Calculated properties

Q: What does PBEsol ΔSCF on r2SCAN+rVV10 geometries give for a surface Si atom (bonded to 3 Si, and to Si of the adsorbate; 1.5 Å below the adsorbate-free surface's top heavy atom) beside reacted Si2H6 (split into H4Si (with no bond to the surface) and FH2Si (with F from the slab, on Si)) on Si(100)-(2×1), with one F on each dimer atom (coverage 0.85 per nm²) (remark: its lab check passed, but had no case like this; other products may be lower)?
A: The BE(Si 2p3/2) relative to E_vac of the surface prior to adsorption (single-line experimental calibration) is 105.56 eV and the Si 2p3/2 relative binding energy (substrate line set to zero) is -0.07 eV.

Q: What does PBEsol ΔSCF on r2SCAN+rVV10 geometries give for a surface Si atom (bonded to 3 N, and to Ru of the adsorbate; 0.5 Å above the adsorbate-free surface's top heavy atom) beside intact adsorbed RuCp2 on bare (101̄0) face of beta-Si₃N₄ (surface coverage 0.76 nm⁻²) (remark: its lab check passed, but had no case like this)?
A: The BE(Si 2p3/2) relative to E_vac of the surface prior to adsorption (single-line experimental calibration) is 107.40 eV and the Si 2p3/2 relative binding energy (substrate line set to zero) is 0.13 eV.